Calculated properties

[DFT (PBEsol)] Pd2InO4 in I41/a, neutral In vacancy, 28-atom cell, from the pure elements: formation energy = 6.85 eV
[MACE-MPA-0 (machine-learned potential)] RhCo2Pt in P4/mmm, neutral H interstitial, 32-atom cell, from the pure elements: formation energy = 0.30 eV